| Compound | Space group | System | Functional | Remark | Result |
|---|---|---|---|---|---|
| clean (110) surface of tungsten | - | reaction Mo(CO)6 → Mo(CO)5* + CO* at a full inhibitor layer of iodoethane (bound by EtI → C2H4* + I* + ½ H2; 2.7 per nm²), surface cell area 1.48 nm², p = 10 Pa | transition-state theory on r²SCAN+rVV10 | not checked against measurements; from a constrained structure, not a true saddle; the inhibitors move aside, over an unknown barrier; the product can fall back, so it assumes a further step that takes 1 s; the top may be a constrained point on the way into the layer; with estimated vibrations | log10 of the net rate per site in s⁻¹ at 150 °C, ignoring competing reactions -2.9; log10 of the net rate per site in s⁻¹ at 250 °C, ignoring competing reactions -3.6; log10 of the net rate per site in s⁻¹ at 350 °C, ignoring competing reactions -5.4 |
| binding of neutral C4H7NO4 to [Ti(OH)4(H2O)2] in water yielding [Ti(C4H6NO4)(OH)3(H2O)] and 2 H2O | - | ligand, in any protonation state: L-aspartate | PBE0-D3(BJ)/SMD//B3LYP-D4 with no outer waters | not checked against measurements, and ωB97M-V/SMD's mean absolute error on binding constants is 8.1 log units | base-10 logarithm of the equilibrium constant at 25 °C 6.5 |
| substitutional In at the Si site 2.1 Å below the Ru/Si-terminated CsCl-type RuSi(110) surface | - | - | rev-vdW-DF2 | this method missed its lab check on pure metals | substitution energy E_sub with InH3 gas minus 3/2 H2 as the In reservoir and solid Si as the Si reservoir 0.22 eV; seg. energy (ref. like site at depth 4.2 Å, negative favors this site) 0.14 eV |
| wurtzite AlN | - | substitutional W impurity at the Al site (W(Al)), 1 × 10^20 defects per cm^3, each with charge +1 and 2 unpaired electrons, no scattering by free carriers, mean over crystal directions | PBEsol (partly with r²SCAN force constants) + T-matrix and Boltzmann transport | the same calculation in r2SCAN missed its lab check on dopants that give free carriers; leaves out scattering by the defect's spin or reorientation | lattice thermal conductivity at 300 K with defect scattering from the mass difference only 112 W/m-K |
| neutral complex [RuO(OH)4] in water | - | singlet complex with a distorted square-pyramidal structure | ωB97M-V/SMD//B3LYP-D4 with no outer waters | - | Ru–O(oxo) Wiberg bond order 1.68; WBI of the Ru–O(hydroxide) bond 0.70 |
| HfBr4 on a-Si3N4 with 4.3 NH2 and 4.3 NH per nm² | - | associative (non-dissociative) adsorption at 0.86 nm⁻² | r²SCAN+rVV10 | one small patch, and a learned potential made the glass; the surface is metastable, as it has a lower form; at best metastable, as a reacted form is lower in r2SCAN+rVV10 | shortest Hf-N bond length between adsorbate and surface 2.32 Å; minimum H-bond length, surface N-H···Br (H···acceptor distance) 2.51 Å; maximum change in Br–Hf bond length upon adsorption 0.169 Å |
| amorphous indium-gallium oxide (1:2 In:Ga) | - | In atom (bonded to 5 O; 3.44 Å from the defect) at an O vacancy (charge +2; the missing O was bonded to 1 In and 2 Ga; nearest metals In at 1.9 Å, Ga at 2.0 Å, Ga at 2.1 Å, In at 3.3 Å and In at 3.4 Å) | r2SCAN meta-GGA | such values missed their lab check, which had only other elements; a learned potential made the glass; includes a lasting rearrangement of the glass | ¹¹⁵In NQCC (C_Q) -212 MHz; asymmetry η_Q of the quadrupole coupling tensor 0.74 |
| the gas-phase ion-pair formation e⁻ + 1-C4H8 → CH3CH2CHCH⁺ (rearranged) + H⁻ + e⁻ | - | parent molecule: 1-butene | CCSD(T)//ωB97X-D3(BJ) | not checked against measurements | thermodynamic threshold (T = 0 K) 11.24 eV |
| the reaction Ru(MeCp)* + O* → Ru* + cyclo[C(CH3)(O)CHCHCHCH]* on Ru(0001) | - | - | harmonic transition-state theory on RPBE//rev-vdW-DF2 | only an estimate, as no saddle converged | log10(k_f/s⁻¹) at 200 °C, per site at unit coverages -14.4; log10(k_f/s⁻¹) at 300 °C, per site at unit coverages -10.0; log10(k_f/s⁻¹) at 400 °C, per site at unit coverages -6.9; log10(k_rev/s⁻¹) at 300 °C, per site at unit coverages 8.2 |
| gaseous RhI | - | - | ωB97M(2)//PBE0-D3(BJ) | spin-orbit coupling is treated only roughly | broken-symmetry singlet–triplet energy difference, E(BS singlet) − E(triplet) 30.9 kJ mol⁻¹ |
| CsCl-type LaTl | Pm-3m, No. 221 | r2SCAN-relaxed structure | HSE06 + Boltzmann transport with a constant mean free path | not checked against measurements | relative resistivity change in a transverse magnetic field (orbital effect, averaged over three axes, B times mean free path of 100 T nm) 0.88 %; relative resistivity change in a transverse magnetic field (orbital effect, averaged over three axes, B times mean free path of 1000 T nm) 30 %; longitudinal orbital MR (three-axis average, field × mean free path = 100 T nm) 0.30 %; longitudinal orbital MR (three-axis average, field × mean free path = 1000 T nm) 6.7 % |
| the gas-phase dissociative electron attachment e⁻ + CH2FCHF2 → CHF2CH2⁻ (as loosely held pieces) + F | - | parent molecule: 1,1,2-trifluoroethane | B2GP-PLYP-D3(BJ)//ωB97X-D3(BJ) | not checked against measurements | thermodynamic threshold (T = 0 K) 2.74 eV |
| gas-phase reaction WO2Me2 → WO2Me + Me | - | - | a collision-limit estimate on ωB97M(2)//PBE0-D3(BJ) | not checked against measurements | upper bound on log10(k∞/s⁻¹) at 200 °C -19.6; upper bound on log10(k∞/s⁻¹) at 300 °C -13.0; upper bound on log10(k∞/s⁻¹) at 400 °C -8.3 |
| protolysis reaction Rh(CH2CHCH2)3(g) + CH3CH(CH3)OH(g) → Rh(CH3CH(CH3)O)(CH2CHCH2)2(g) + CH3CHCH2(g) | - | - | transition-state theory with Eckart tunneling on r²SCAN-D4//ωB97X-D3(BJ) | the same calculation in ωB97M-V missed its lab check on rates | log10 of the high-pressure-limit rate constant (cm³ molecule⁻¹ s⁻¹) at 100 °C -21.3; log10 of the high-pressure-limit rate constant (cm³ molecule⁻¹ s⁻¹) at 200 °C -20.3; log10 of the high-pressure-limit rate constant (cm³ molecule⁻¹ s⁻¹) at 300 °C -19.6; log10 of the high-pressure-limit rate constant (cm³ molecule⁻¹ s⁻¹) at 400 °C -19.0 |
| InGaZnO4 in the amorphous phase | - | O atom (bonded to 1 In, 2 Ga and 1 Zn; 3.68 Å from the defect) at interstitial H (charge -1; as a hydroxyl; nearest metals Zn at 2.4 Å, Zn at 2.5 Å, Ga at 2.5 Å, Ga at 2.5 Å and In at 2.8 Å) | LAK on r²SCAN geometries | such values missed their lab check; a learned potential made the glass; metals trap two of the electrons, and in HSE06 such forms are almost never as stable as charge +1; the sign means little, as η is near 1 | NQCC C_Q for ¹⁷O -2.53 MHz |
| La/P co-doped tetragonal HfO2 (P42/nmc) with 9.38% La and 9.38% P on the cation sites | - | no applied stress, one SQS realization with cell contents Hf26La3P3O64 | r2SCAN meta-GGA | not checked against measurements; the tetragonal cell is distorted, and is tetragonal only on average | pseudocubic short-axis length 5.143 Å; b_pc (a_pc ≤ b_pc ≤ c_pc) 5.150 Å; longest pseudocubic lattice parameter 5.233 Å |